An O atom (bonded to 3 In at 2.11 to 2.15 Å) in amorphous InGaZnO₄ quenched at 270 K/ps (defect-free, quenched sample 1) was studied in HSE06 on r2SCAN geometries (remark: such values missed their lab check; a learned potential made the glass; the sign means little, as η is near 1), where its quadrupole coupling C_Q of ¹⁷O equals 4.88 MHz. The (Fe(Ga)–Hᵢ) defect complex in α-gallium nitride (charge +1, spin 5/2, about C3v symmetry, nucleus: N with 4 Ga at 2.01 to 2.08 Å and 1 Fe at 2.21 Å, 2.21 Å from the atom with the most spin) was studied in HSE06, where its net p spin on the atom (in its PAW sphere) equals 0.093 electrons. Within r2SCAN, interstitial Rh in beta-Si3N4 (P63/m) (net spin 1 μB at charge +2 and 2 μB at charge +1) (remark: from an extrapolated curve; such values missed their lab check) is found to have a relaxation energy (charge +2, from the geometry of charge +1) of 0.74 eV and a Huang Rhys factor (charge +2, from the geometry of charge +1) of 12. Within one-shot HSE06 on r2SCAN+rVV10 orbitals and geometries, a free-standing (001) film of 8 cation layers cut from polar orthorhombic (Pca21) HfO2 (polar axis c, with 1 × (F⁻ added on the positive face and O replaced by F on the negative face) per 26 Å² cell) (remark: not checked against measurements; rough, as the bare film leaves this phase) is found to have an energy change from the bare film (per pair of charges put on the faces, taking up HF and giving off H2O, negative if favorable) of -0.739 eV. Within transition-state theory on HSE06-D3(BJ)//r2SCAN+rVV10, the reaction O-H* + WCl5 → O-WCl4* + HCl at a full inhibitor layer of acetic acid (bound by AcOH + OH* → C2H3O2* + H2O; 3.4 per nm²), less one molecule per cell, on amorphous SiO₂ film surface with an areal OH density of 4.1/nm² (1.45 nm² cell, gas at 10 Pa) (remark: not checked against measurements; an unconfirmed saddle; one patch of a glass that a learned potential made; the slab has a lower form; with estimated vibrations) is found to have a log10 of the net rate per site in s⁻¹, ignoring competing reactions (250 °C) of -0.9, a log10 of the net rate per site in s⁻¹, ignoring competing reactions (400 °C) of -0.9 and a log10 of the net rate per site in s⁻¹, ignoring competing reactions (550 °C) of -0.9. the reaction RuO(PhEt)* → RuO* + PhEt* on Ru(10-11) (PhEt: ethylbenzene) was studied in rev-vdW-DF2 (remark: this method missed its lab check), where its activation barrier from the adsorbed reactant equals 0.26 eV. F atom transfer from adsorbed SiF₂I₂ to the Si-terminated CoSi₂(111) surface, leaving SiFI₂* was studied in rev-vdW-DF2 (remark: this method missed its lab check; the path may rise further; only an estimate, as no saddle converged), where its activation barrier from the adsorbed reactant equals 0.98 eV and its energy of the transition state relative to the gas-phase reactant equals 0.51 eV. Co(Si) in diamond cubic silicon (net spin 1 μB at charge 0 and 2 μB at charge -1) was studied in HSE06 (remark: may be a broken-symmetry spin state), where its mass-weighted displacement ΔQ between the charge states (0/-1) equals 1.70 amu^½ Å and its largest displacement of an atom between the charge states (0/-1) equals 0.10 Å. the aqueous cleavage of the Si-O bond of Si(OH)2-O in the ring Si(OH)2O(SiH2O) (a cluster model of strained SiO2) by water (helped by H3PO4) (3 further explicit waters, etchant at 1 mol/L, associative path) was studied in B3LYP-D4/C-PCM (remark: this method missed its lab check), where its Gibbs energy rise at 25 °C (between the two points that set ωB97M-V's barrier) equals 25.9 kJ/mol. Within r2SCAN + T-matrix and Boltzmann transport, W(Si) in 4H-silicon carbide (4H polytype, quasi-cubic (k) Si site, neutral, 2 unpaired electrons, 1e20 defects/cm³) (remark: this method missed its lab check; leaves out scattering by the defect's spin or reorientation) is found to have a mean phonon-defect scattering rate from the mass change alone (2 THz) of 3.5 ns⁻¹, a mean phonon-defect scattering rate from the mass change alone (3 THz) of 40 ns⁻¹, a mean phonon-defect scattering rate from the mass change alone (4 THz) of 600 ns⁻¹, a mean phonon-defect scattering rate from the mass change alone (6 THz) of 140 ns⁻¹, a mean phonon-defect scattering rate from the mass change alone (8 THz) of 62 ns⁻¹ and a mean phonon-defect scattering rate from the mass change alone (12 THz) of 67 ns⁻¹. A C atom (bonded to 3 H and In; one of 2 alike) of intact adsorbed InMe3 on bare Mo(110) slab (coverage 0.89 per nm²) was studied in PBEsol ΔSCF on r2SCAN+rVV10 geometries (remark: not checked against measurements; partly dissociated, with a bond stretched by over 18%; at best metastable, as a reacted form is lower), where its core-level C 1s binding-energy shift (relative to C bonded to 3 H and In in gaseous InMe3, after adding the adsorbate-free surface's work function) equals -1.68 eV. Within r2SCAN-D4//ωB97X-D3(BJ), the gas-phase dissociative electron attachment e⁻ + Cu(allyl)2 → Cu(allyl)⁻ (rearranged) + allyl (remark: not checked against measurements) is found to have a thermochemical threshold energy at 0 K of 1.01 eV. A surface Ir atom (bonded to 9 Ir, and to Cl of the adsorbate; 1.2 Å below the adsorbate-free surface's top heavy atom) beside intact adsorbed SiMe3Cl on Ir(111), with a quarter layer of O in fcc hollows (2×2) (coverage 0.98 per nm²) was studied in RPBE ΔSCF on r2SCAN+rVV10 geometries (remark: its lab check passed, but had no case like this; at best metastable, as a reacted form is lower), where its core-level Ir 4f7/2 binding energy (from the Fermi level, calibrated to one measured line) equals 60.34 eV and its core-level Ir 4f7/2 binding-energy shift (relative to the substrate's own line) equals -0.47 eV. Within LC-ωPBE-D3(BJ)/SMD//B3LYP-D4, the aqueous cleavage of the Si-N bond of SiF3-NHSi(OH)3 (a cluster model of silicon nitride) by HF with H3O⁺ (3 further explicit waters, etchant at 1 mol/L, its parts already together, associative path) (remark: this method missed its lab check) is found to have a Gibbs energy of the third intermediate relative to the separated reactants (adduct, 25 °C) of -28.0 kJ/mol, a Gibbs energy of the fourth transition state relative to the separated reactants (Si-N breaks and H transfer, 25 °C) of 10.9 kJ/mol and a Gibbs energy of the product complex relative to the separated reactants (25 °C) of -48.2 kJ/mol. Within B3LYP-D4/C-PCM, the intermediate in the aqueous cleavage of the Si-H bond of SiH-H on an edge of a ten-atom cage cut from silicon and capped with H, as on a (100) face (a cluster model of silicon) by HF2⁻ (3 further explicit waters, etchant at 1 mol/L, associative path; at this point: adduct) is found to have a Si-H distance (bond to the leaving group) of 1.498 Å, a Si-F distance (new bond) of 1.842 Å and an angle between the new bond and the bond to the leaving group of 87 degrees. Within transition-state theory on r2SCAN+rVV10, the reaction MoCl5 → MoCl4* + Cl* at a full inhibitor layer of butanal (bound by butanal → C4H7O* + ½ H2; 5.6 per nm²) on clean TiN(100) (1.78 nm² cell, gas at 10 Pa) (remark: not checked against measurements; each molecule is taken to wait as the bound ion; from a constrained structure, not a true saddle; the adsorbed precursor is ionized, so this holds only at about one per cell; the inhibitors move aside, over an unknown barrier; the top may be a constrained point on the way into the layer; with estimated vibrations) is found to have a log10 of the prefactor of the reaction from the adsorbed state in s⁻¹ (400 °C) of 10.8 and a log10 of the rate constant of the reaction from the adsorbed state in s⁻¹ (400 °C) of 7.5. The reaction O-H* + Mo(PhEt)2 → O-Mo(PhEt)(PhEt·H)* (Mo(PhEt)2 = bis(ethylbenzene)molybdenum) at a full inhibitor layer of (dimethylamino)trimethylsilane (bound by SiMe3(NMe2) + H* → SiC3H9* + C2H7N; 2.7 per nm²), less one molecule per cell, on amorphous Al₂O₃ film surface with an areal OH density of 7.2/nm² (1.11 nm² cell, gas at 10 Pa) was studied in transition-state theory on optB88-vdW//r2SCAN+rVV10 (remark: not checked against measurements; crowded by its periodic images; one patch of a glass that a learned potential made; the slab has a lower form; with estimated vibrations), where its Arrhenius activation energy of the reaction from the adsorbed state (250 °C) equals 1.55 eV, its log10 of the rate constant of the reaction from the adsorbed state in s⁻¹ (250 °C) equals -2.7 and its log10 of the forward rate per site in s⁻¹, ignoring the reverse reaction (250 °C) equals -5.7. Within r2SCAN+rVV10, Mg-doped wurtzite ZnO with Mg on 33.3% of cation sites ((0001) film at +1% biaxial strain, one quasi-random Zn32Mg16O48 cell) (remark: not checked against measurements) is found to have a lattice constant a of 3.271 Å and a lattice constant c of 5.098 Å. a free pair of neutral nickel and iodine atoms (lowest electronic state found, head-on collision, by centre-of-mass energy) was studied in scalar-relativistic PBE0 (remark: not checked against measurements), where its distance of closest approach (at 1 eV) equals 1.798 Å, its distance of closest approach (at 3 eV) equals 1.719 Å, its distance of closest approach (at 10 eV) equals 1.557 Å, its distance of closest approach (at 30 eV) equals 1.349 Å, its distance of closest approach (at 100 eV) equals 1.091 Å and its distance of closest approach (at 300 eV) equals 0.869 Å. Within r2SCAN+rVV10, EtOH adsorbed on bare GaAs(110) (coverage 0.74 per nm², intact) is found to have a net Bader charge on the adsorbate of 0.01 e and a vacuum level shift on adsorption of -0.62 eV. the P42/nmc tetragonal modification of ZrO₂ (clamped to the polar phase's (111) plane at -1% biaxial strain, in its own lowest orientation) was studied in r2SCAN+rVV10, where its effective coordination number of Zr equals 6.7, its mean bond length of Zr equals 2.153 Å, its effective coordination number of O equals 3.3 and its mean bond length of O equals 2.153 Å. Within r2SCAN ΔSCF on r2SCAN+rVV10 geometries, an O atom (in C5MoO5; bonded to C; one of 5 alike) of reacted Mo(CO)6 (split into C5MoO5 (on Ge) and CO (on Ge)) on bare Ge(100), with buckled dimers (p(2×2)) (coverage 0.78 per nm²) (remark: not checked against measurements; other products may be lower) is found to have an initial-state part of the O 1s shift (relative to O bonded to C in gaseous hexacarbonylmolybdenum) of -0.17 eV. Within r2SCAN-D4//ωB97X-D3(BJ), an intermediate of the gas-phase ligand exchange Ru(EtCp)(dmpd) + Al(CH3)3 → Ru(EtCp)(CH3) + Al(dmpd)(CH3)2 (singlet, with both the old and the new bonds; dmpd: 2,4-dimethylpentadienyl) (remark: not checked against measurements) is found to have an enthalpy at 298 K relative to the separated reactants of -5.1 kJ/mol. TaPd (P4/nmm) (r2SCAN structure) was studied in r2SCAN+SOC + Boltzmann transport with a constant mean free path (remark: the same calculation in r2SCAN missed its lab check; so anisotropic that a polycrystal's value can lie far from the mean), where its apparent carrier density from the size of the mean Hall coefficient at 295 K equals 31.7 ×10²² cm⁻³ and its Hall mobility at 295 K per nm of mean free path equals 0.164 cm²/(V s). V_OH defect (one H inside an O vacancy) in a-In-Ga-Zn-O with In:Ga:Zn = 1:3:2 (charge -1, with H bonded to Zn at 1.67 Å, In at 1.82 Å, and 2.52 Å from the nearest O) was studied in r2SCAN (remark: a learned potential made the glass; this method's wavenumbers just missed their lab check), where its highest harmonic wavenumber of H equals 1610 cm-1 and its Bader charge of H equals -0.43 e. the reaction Ta(NH)Cl2* + H* → Ta(NH)Cl* + HCl* on N-terminated ε-TaN(10-11) was studied in optB88-vdW//rev-vdW-DF2 (remark: the same calculation in rev-vdW-DF2 missed its lab check; a lower path, on which other bonds change too, may exist; the barrier may be far too high, as the path may not begin at the reactant's lowest pose; the saddle is mainly another motion than the bond's breaking; a reactant or product has no intact minimum), where its activation barrier from the separately adsorbed reactants equals 3.71 eV. Al-doped wurtzite Ga₀.₇₅Sc₀.₂₅N with Al on 25% of cation sites (stress-free, one quasi-random Ga24Sc12Al12N48 cell, uniform polarization reversal through the layered hexagonal structure) was studied in r2SCAN (remark: the same calculation in r2SCAN+rVV10 missed its lab check; real films switch at far lower fields), where its intrinsic coercive field from the path's steepest slope (forward) equals 25.2 MV/cm and its intrinsic coercive field from the path's steepest slope (backward) equals 24.7 MV/cm. Within transition-state theory with Eckart tunneling on r2SCAN-D4//ωB97X-D3(BJ), the homogeneous gas-phase silylation step SiCl₄ + SiH₄ → SiH₃SiCl₃ + HCl (remark: not checked against measurements) is found to have a log10 of the rate constant in cm³ molecule⁻¹ s⁻¹ (100 °C, high-pressure limit) of -46.9, a log10 of the rate constant in cm³ molecule⁻¹ s⁻¹ (200 °C, high-pressure limit) of -39.6, a log10 of the rate constant in cm³ molecule⁻¹ s⁻¹ (300 °C, high-pressure limit) of -34.8 and a log10 of the rate constant in cm³ molecule⁻¹ s⁻¹ (400 °C, high-pressure limit) of -31.4. Within HSE06 on r2SCAN geometries, the perfect screw dislocation in BAs (F-43m) (Burgers vector 1/2⟨110⟩, line along ⟨110⟩, lowest core structure found, dipole array with cores 17 Å apart) (remark: not checked against measurements; a split core, whose energy depends on the cell; the lowest core is split in two, so its energy depends on the cell) is found to have a line energy (core and elastic parts) of 1.399 eV/Å. Within PBEsol + Boltzmann transport, alpha-MoSi2 (I4/mmm) (remark: the same calculation in r2SCAN missed its lab check) is found to have a phonon-limited resistivity at 373 K (along a) of 24.0 μΩ cm, a phonon-limited resistivity at 373 K (along c) of 16.3 μΩ cm and a phonon-limited resistivity at 373 K (averaged over directions) of 20.7 μΩ cm. gaseous IrOBr3 (name: tribromooxoiridium) was studied in ωB97M-V//ωB97X-D3(BJ), where its ground-state spin multiplicity equals 1. the gas-phase dissociative electron attachment e⁻ + SnCl2(OMe) → SnCl(OMe)⁻ + Cl was studied in r2SCAN-D4//ωB97X-D3(BJ) (remark: not checked against measurements), where its thermochemical threshold energy at 0 K equals 0.84 eV.